Computed values

MoC gate electrode on 2.2-nm-thick HfO2 and 1-nm-thick SiO2 with a capping plane containing 2 La and a contact plane containing 4 Ti by VASP (PBE) -> threshold gate voltage 0.397 V, log10 gate leakage -8.07 A/cm², effective work function (EWF) 4.62 eV